Calculated properties

crystal	space group	system	method	E_strained − E_unstrained [meV/atom]	shearing stress (τ) [GPa]
WSiC2	P3m1	shear strain of +1.5% between the [1-100] and [0001] directions	PET-OMat-S (machine-learned potential)	0.465	0.733